Computed values

## CrMnP2 in Pmc21
DFT-r2SCAN results
bulk modulus: 74 GPa

## lanthanum cobalt gallium oxide (La2CoGaO6) in No. 148
DFT-r2SCAN results
remark: without LO-TO splitting
highest zone-center phonon: 720 cm⁻¹

## Ca-Bi compound Ca2Bi in No. 139, (001) face
r²SCAN+rVV10 results
surface energy: 0.58 J/m²

## strontium manganese arsenide (Sr2MnAs2) in No. 72
r²SCAN+rVV10 results
bulk modulus: 50 GPa

## lead sulfide (PbS2) in No. 164
HSE06+D3 results
volume: 22.8 Å³ per atom

## ordered GeSe0.25S0.75 in No. 2
r²SCAN+D4 results
density: 4.40 g/cm³
energy above competing phases: 21 meV/atom

## nickel boride (Ni5B3) in No. 140, (103) face, nonmagnetic calculation
DFT-r2SCAN results
surface energy: 2.29 J/m²

## Al2SeS2 in I41md, (100) surface
DFT-r2SCAN results
surface energy: 0.63 J/m²

## thortveitite-type Cd2As2O7 in No. 12
r²SCANh results
magnetic moment: 0.00 μB per atom

## As3 In5 S3 in No. 25
the Bethe-Salpeter equation for an X-ray absorption spectrum (on r²SCAN's bands) results
remark: at one of S's 2 sites
cross-section at the first peak of the S K edge by the Bethe-Salpeter equation: 0.34 Mb

## CsCo3O6 in C2/m
DFT-r2SCAN results
density: 4.70 g/cm³
energy above competing phases: -15 meV/atom
cohesive energy: 4.57 eV/atom

## N4 O1 Zr8 in No. 115
DFT-r2SCAN results
density: 6.87 g/cm³
energy above competing phases: 48 meV/atom
cohesive energy: 6.84 eV/atom
states at Fermi level: 0.53 per eV per atom

## Tc-Ru compound TcRu3 in No. 194
DFT-r2SCAN results
shear modulus: 206 GPa
Young's modulus: 514 GPa

## yttrium zinc sulfide (Y2ZnS4) in No. 62
DFT-HSE06 results
theoretical band gap: 3.38 eV

## ordered Hf0.125Zr0.875 in No. 71
the Boltzmann equation for a metal (on r²SCAN's electron-phonon coupling, with PBEsol's spin-orbit correction) results
mean free path of electrons at 300 K in r2SCAN, with any correction for spin-orbit coupling: 1.6 nm
phonon-limited resistivity at 300 K: 144.82 μΩ cm
resistivity at 300 K of a square wire 8 nm wide in r2SCAN, with any correction for spin-orbit coupling: 149.3 μΩ cm
Drude lifetime of the electrons at 300 K in r2SCAN, with any correction for spin-orbit coupling: 4.5 fs
ratio of the highest to the lowest resistivity by direction in r2SCAN, with any correction for spin-orbit coupling: 1.27
phonon-limited resistivity at 300 K along the best direction in r2SCAN, with any correction for spin-orbit coupling: 130.48 μΩ cm

## Ge1 O6 Te1 Zn1 in No. 149, (0001) face
r²SCAN+rVV10 results
surface energy: 0.81 J/m²